First-principles data

Calculations on Mg3Ir2RhSi3 [P-62m] with PET-OMAD-S (machine-learned potential) yield a Voigt–Reuss–Hill shear modulus of 68.85 GPa, a Hill Young's modulus EH of 179.9 GPa, a single-crystal elastic constant C11 of 266.9 GPa, a single-crystal elastic constant C12 of 144.5 GPa, a single-crystal elastic constant C13 of 100.5 GPa and a single-crystal elastic constant C33 of 199.4 GPa.